Simulation summary

Compound, Case, Theory, Remark, Result
TaP (101) on top of cubic La2O3 (110), -, r²SCAN+rVV10, this method failed a lab check: work of separation, work of separation 1.74 J/m²
H_i at the ScSi(010)/Si(001) interface, 1.69×10¹⁴ cm⁻², HSE06 hybrid DFT, the Fermi level reaches a band edge; an idealized interface; the same calculation in r2SCAN failed its lab check, electron barrier -0.01 eV; hole barrier 1.16 eV
AlInAs2 (112) [zincblende (110)] with an Al (110) overlayer, -, r²SCAN+rVV10 with HSE06 band edges, this method failed a lab check: a barrier's change between two metals on one substrate, electron barrier 0.58 eV; hole barrier 0.82 eV
Fm-3m VN(100) on Pmmm KAuO2(010), -, r²SCAN+rVV10, -, shortest distance across 2.76 Å; interface dipole 0.81 eV
film of TaPt3 on 6H-SiC (000-1), -, r²SCAN with HSE06 band edges, this method failed its lab check, electron barrier 0.83 eV; hole barrier 2.08 eV
Si0.8Sm0.2O1.9 deposited on 4H-SiC, -, dielectric-dependent PBE0, a learned potential made the glass; 4f levels left out, calculated insulator gap 8.193 eV
film of V3Si on AlAs (001), -, r2SCAN meta-GGA, -, interface energy 0.92 J/m²
TiNiSn (110)/AgInSe2 (110) heterostructure, -, r²SCAN+rVV10 with HSE06 band edges, -, valence offset (film less substrate) 0.55 eV; conduction offset (film less substrate) 0.26 eV